crystal & symmetry & system & functional & calculated band gap [eV] \\
\hline
Au₃Ni(110) surface & P4/mmm & 10.2-Å-thick slab & HSE03 & 0.00 \\